Simulation summary

| crystal | symmetry | system | experimental value | method | remark | result |
|---|---|---|---|---|---|---|
| cubic indium digermanate | Fd-3m, no. 227 | -1.2% [110] uniaxial strain | - | HSE06 | - | density 7.061 g/cm³; mean distance to the nearest neighbour 1.935 Å; shortest distance from Ge to its first shell of neighbours 1.858 Å; longest distance from Ge to its first shell of neighbours 1.895 Å; mean transverse strain 0.412 % |
| monoclinic Sn2Si2SbPAs2 | C2, no. 5 | - | - | r2SCAN | - | density 4.932 g/cm³; mean distance to the nearest neighbour 2.434 Å; lattice constant a 10.49 Å; lattice constant b 6.768 Å; lattice constant c 6.995 Å; β of the conventional cell 126.1 ° |
| trigonal Sb2Au2Sn | P3m1, no. 156 | - | - | r2SCAN | - | density 10.06 g/cm³; mean distance to the nearest neighbour 2.851 Å; lattice constant a 4.109 Å; lattice constant c 8.535 Å; mean distance from the Sb site to its first shell of neighbours 3.081 Å |
| tetragonal Lu2Sr2BaO6 | I4/mmm, no. 139 | - | - | HSE06 | - | density 6.659 g/cm³; mean distance to the nearest neighbour 2.209 Å; lattice constant a 4.271 Å; lattice constant c 20.74 Å; mean distance from the Lu site to its 5 nearest neighbours 2.145 Å |
| cubic CoNaCs2C6N6 | Fm-3m, no. 225 | +2.4% (001) biaxial strain | - | HSE06 | - | density 2.446 g/cm³; mean distance to the nearest neighbour 1.628 Å; shortest distance from Cs to its first shell of neighbours 3.913 Å; longest distance from Cs to its first shell of neighbours 4.056 Å; strain normal to the (001) plane -0.824 % |
| In4Al2SbAs5 | P3m1 | - | - | r2SCAN | - | density 5.061 g/cm³; mean distance to the nearest neighbour 2.585 Å; lattice constant a 4.253 Å; lattice constant c 21.15 Å; mean distance from the Sb site to its 4 nearest neighbours 2.720 Å |
| Al3SiCP2N | Cm | - | - | HSE06 | - | density 2.791 g/cm³; mean distance to the nearest neighbour 2.047 Å; lattice constant a 11.29 Å; lattice constant b 6.861 Å; lattice constant c 8.262 Å; β of the conventional cell 132.9 ° |
| monoclinic Ge2Bi2S5 | Cm, no. 8 | - | - | HSE06 | - | density 5.238 g/cm³; mean distance to the nearest neighbour 2.498 Å; lattice constant a 12.58 Å; lattice constant b 5.541 Å; lattice constant c 8.731 Å; β of the conventional cell 131.1 ° |
| tetragonal Al5Co4Zr | P4/mmm, no. 123 | - | - | r2SCAN | - | density 6.034 g/cm³; mean distance to the nearest neighbour 2.495 Å; lattice constant a 2.849 Å; lattice constant c 15.66 Å; mean distance from the Zr site to its 12 nearest neighbours 2.937 Å |
| monoclinic C8H10P2 | P21/c, no. 14 | - | - | r2SCAN+D3(BJ) | - | density 1.268 g/cm³; mean distance to the nearest neighbour 1.175 Å; lattice constant a 6.469 Å; β of the conventional cell 113.7 °; mean distance from the P site to its first shell of neighbours 1.546 Å |
| orthorhombic nickel subsulphide | Cmcm, no. 63 | - | Ni3S2 (heazlewoodite, R32): density 5.87 g/cm³ (calculated from X-ray cell) | r2SCAN | - | density 6.642 g/cm³; mean distance to the nearest neighbour 2.280 Å; lattice constant a 3.206 Å; lattice constant b 11.05 Å; lattice constant c 6.780 Å; mean distance from the S site to its first shell of neighbours 2.356 Å |
| orthorhombic Ga4N2PSb | Amm2, no. 38 | - | - | r2SCAN | - | density 5.541 g/cm³; mean distance to the nearest neighbour 2.145 Å; lattice constant a 3.556 Å; lattice constant b 7.410 Å; lattice constant c 10.46 Å; mean distance from the Ga site to its first shell of neighbours 2.126 Å |
| monoclinic Au2Ba3P4 | C2/m, no. 12 | - | - | PBEsol | - | density 7.136 g/cm³; mean distance to the nearest neighbour 2.656 Å; lattice constant a 11.71 Å; lattice constant b 4.367 Å; lattice constant c 8.476 Å; β of the conventional cell 93.46 ° |
| orthorhombic Bi2GaIn | Pmm2, no. 25 | - | - | PBEsol | - | density 9.315 g/cm³; mean distance to the nearest neighbour 3.050 Å; lattice constant a 5.581 Å; lattice constant b 5.710 Å; lattice constant c 3.370 Å; mean distance from the Bi site to its 6 nearest neighbours 3.164 Å |
| tetragonal Cu3Pd5 | P4/mmm, no. 123 | - | - | r2SCAN | - | density 10.96 g/cm³; mean distance to the nearest neighbour 2.615 Å; lattice constant a 2.742 Å; lattice constant c 14.56 Å; mean distance from the Pd site to its 12 nearest neighbours 2.706 Å |
| orthorhombic FeAg2GeSe4 | Pmn21, no. 31 | - | - | PBEsol | not the ground state | density 5.755 g/cm³; mean distance to the nearest neighbour 2.427 Å; lattice constant a 7.868 Å; lattice constant b 7.177 Å; lattice constant c 6.745 Å; mean distance from the Ag site to its 4 nearest neighbours 2.598 Å |